compound & symmetry & case & functional & computed band gap [eV] & experimental value \\
\hline
SrCd2YTe4 & P2/m & - & HSE & 0.00 & - \\
rhombohedral BrHHfSe & R3m & - & evGW0@r2SCAN & 3.27 & - \\
V6SnSi & Pm-3 & - & HISS & 0.00 & - \\
cubic AlAu2Li & Fm-3m & - & HSE & 0.00 & - \\
LaAg2Pb2 & I4/mmm & - & HSE & 0.00 & - \\
Mg2CuAlTe4 & I-42m & - & GGA-PBEsol & 1.44 & - \\
GaAl3P2Sb2 & Amm2 & - & optPBE-vdW & 0.56 & - \\
FePdPt2Ni4 & P-4m2 & at 3 GPa & mBEEF & 0.00 & - \\
tetragonal PtRu & P4/mmm & +2.25% shear strain between [001] and [100] & GW (G0W0 from PBE) & 0.00 & - \\
4H-silver & P6_3/mmc & -1% uniaxial strain along [0001] & LDA & 0.00 & unstrained Ag (phase not stated): band gap = 0 eV (a metal, no gap) \\
high quartz (silica) & - & - & evGW0@r2SCAN & 9.20 & SiO2 (amorphous, fused silica): band gap = 9.0 eV (298 K) \\
stannite-type copper zinc silicon sulfide & - & - & HSE & 2.59 & Cu2ZnSiS4 (α, orthorhombic): band gap = 3.25 eV \\